AgMg2InSe4 (silver magnesium indium selenide) (I-42m), aluminum on the magnesium site by DFT-HSE06 → (+/0) charge transition level above the VBM 2.18 eV, (+/0) charge transition level below the CBM 0.04 eV